Calculations on the etch step (*O)3Zr(OH) + HCl(g) → (*O)3ZrCl + H2O(g) (HCl replacing OH; Zr in place of the reacting Si atom) on (101) surface of α-cristobalite SiO2 with a single-silanol density of 4.9 nm⁻² (1.63 nm² surface cell) with rev-vdW-DF2//r²SCAN+rVV10 (remark: not checked against measurements; a lower adsorbed state, with the proton already passed, may exist) yield an adsorption energy E_ads before reaction (negative = exothermic) of -0.44 eV.